Computed values

At the r2SCAN+rVV10 with independent particles and G0W0's gap, at 1550 nm level, Zn4SbPI2 (space group No. 82) (gap: G0W0, wavelength: 1550, thickness: 500) shows a refractive index at 1550 nm, if that lies below the direct gap of 2.60 and a birefringence at 1550 nm, if that lies below the direct gap of 0.024.

At the r2SCAN with independent particles and HSE06's gap, at 1550 nm level, magnesium indium selenide (MgIn2Se4) (space group No. 2) (gap: HSE06, wavelength: 1550, thickness: 500) shows a refractive index at 1550 nm, if that lies below the direct gap of 2.51 and a birefringence at 1550 nm, if that lies below the direct gap of 0.069.

At the r2SCAN+rVV10 with independent particles and r2SCAN+rVV10's gap, at 1550 nm level, CdCs2Ge4 (space group No. 44) (gap: own, wavelength: 1550, thickness: 500) shows a refractive index at 1550 nm, if that lies below the direct gap of 2.90 and a birefringence at 1550 nm, if that lies below the direct gap of 0.766.

At the r2SCAN+rVV10 with independent particles and HSE06's gap, at 1550 nm level, sulvanite-type copper tantalum telluride (gap: HSE06, wavelength: 1550, thickness: 500) shows a refractive index at 1550 nm, if that lies below the direct gap of 3.10 and a birefringence at 1550 nm, if that lies below the direct gap of 0.000.

According to r2SCAN with independent particles and HSE06's gap, at 1550 nm, Ti2BiAgO6 (space group No. 8) (gap: HSE06, wavelength: 1550, thickness: 500) has a refractive index at 1550 nm, if that lies below the direct gap of 2.39 and a birefringence at 1550 nm, if that lies below the direct gap of 0.086.

At the r2SCAN+rVV10 with independent particles and HSE06's gap, at 1550 nm level, AuAgCs3I5 (space group No. 9) (gap: HSE06, wavelength: 1550, thickness: 500) shows a refractive index at 1550 nm, if that lies below the direct gap of 2.00 and a birefringence at 1550 nm, if that lies below the direct gap of 0.067.